Compound  Case  Theory  Remark  Result
clean Ru(0001)  C atom (bonded to 2 O and C, and to Ru of the surface) of intact adsorbed CF3COOH, adsorbate coverage of 0.99 per nm²  RPBE ΔSCF on r2SCAN+rVV10 geometries  not checked against measurements  C 1s CLS (reference: C bonded to 2 O and C in CF3COOH gas, adsorbate-free surface WF added) -4.92 eV
amorphous SiO2 with 4.1 Si-CH3 per nm²  C atom (in C5H10O2; bonded to 2 O and C, and to C of the surface) of reacted tBuCOOH (turned into C6H13O2 (with CH3 from the slab, on Si)), coverage 0.69 per nm²  r2SCAN ΔSCF on r2SCAN+rVV10 geometries  not checked against measurements; one small patch, and a learned potential made the glass; other products may be lower  core-level C 1s binding-energy shift (relative to C bonded to 2 O and C in gaseous tBuCOOH) -1.81 eV; initial-state part of the C 1s shift (relative to C bonded to 2 O and C in gaseous tBuCOOH) -0.39 eV; final-state (screening) part of the C 1s shift (relative to C bonded to 2 O and C in gaseous tBuCOOH) -1.42 eV
amorphous Al2O3 with 7.2 OH per nm²  C atom (bonded to H, 2 C and Mg; one of 2 alike) of intact adsorbed MgCp2, coverage 0.90 per nm²  r2SCAN ΔSCF on r2SCAN+rVV10 geometries  not checked against measurements; one small patch, and a learned potential made the glass; the surface is metastable, as it has a lower form; partly dissociated, with a bond stretched by over 18%; a bond of the surface opens  C 1s core-level shift (CLS) referenced to the C atom with H, 2 C and Mg neighbors in an isolated MgCp2 molecule -2.06 eV; initial-state part of the C 1s shift (relative to C bonded to H, 2 C and Mg in gaseous MgCp2) -1.05 eV; final-state (screening) part of the C 1s shift (relative to C bonded to H, 2 C and Mg in gaseous MgCp2) -1.01 eV
SiO2 on the polar planes of SiC (4H polytype, model 2)  C atom (bonded to 4 Si at 1.88 to 1.98 Å; 2.0 Å from the defect's centre; 1.3 Å into the 4H-SiC from the interface at the Si face (0001) of 4H-SiC) at a Si dangling bond (backed by three C) (charge -1; 0.5 Å into the 4H-SiC from the interface at the Si face (0001) of 4H-SiC) in a stack  HSE06 ΔSCF  atoms' shifts narrowly missed their lab check; one small model of the interface  C 1s CLS vs. the same atom with the defect absent -0.87 eV
Si(100)-(2×1) with one OH and one H coadsorbed on each dimer in a non-alternating arrangement along the row  C atom (bonded to 3 H and Ga; one of 3 alike) of intact adsorbed GaMe3, adsorbate coverage of 0.85 per nm²  PBEsol ΔSCF on r2SCAN+rVV10 geometries  not checked against measurements  C 1s core-level shift (CLS) referenced to C with 3 H and one Ga as bonded neighbors in the free TMGa molecule -2.02 eV
fluorinated m-HfO2(-111) slab with 18.3 F atoms per nm² of surface  C atom (bonded to 3 H and C) of intact adsorbed EtSH, adsorbate coverage of 0.76 per nm²  r2SCAN ΔSCF on r2SCAN+rVV10 geometries  not checked against measurements; the surface is metastable, as it has a lower form; a bond of the surface opens  C 1s ΔBE vs. C bonded to 3 H and C in EtSH gas 0.14 eV; initial-state part of the C 1s shift (relative to C bonded to 3 H and C in gaseous EtSH) 1.05 eV; final-state (screening) part of the C 1s shift (relative to C bonded to 3 H and C in gaseous EtSH) -0.91 eV
O-covered Mo(110) (0.50 ML, threefold sites, 2×1)  C atom (bonded to 2 H and 2 C; C-C 1.52 Å) of intact adsorbed BuSH, adsorbate coverage of 0.89 per nm²  r2SCAN ΔSCF on r2SCAN+rVV10 geometries  not checked against measurements; at best metastable, as a reacted form is lower; the hole is probably overscreened in this small cell  core-level C 1s binding-energy shift (relative to C bonded to 2 H and 2 C in gaseous BuSH, 1.52 and 1.53 Å from its heavy neighbours, after adding the adsorbate-free surface's work function) -0.62 eV; final-state (screening) part of the C 1s shift (relative to C bonded to 2 H and 2 C in gaseous BuSH, 1.52 and 1.53 Å from its heavy neighbours, after adding the adsorbate-free surface's work function) -1.58 eV